1. antiperovskite La3InN (Pm-3m), +4.5% biaxial strain in the (001) plane, other dimensions held: DFT (PBEsol) density of states N(E) averaged over approximately EF ± 0.2 eV 0.545 states/eV per atom, E_strained − E_unstrained 50.91 meV atom⁻¹, mean in-plane normal stress in the tension-positive convention 6.302 GPa
2. In3Te2 (R-3m), at 1 GPa: TASK density of states N(E) averaged over approximately EF ± 0.2 eV 0.279 states/eV per atom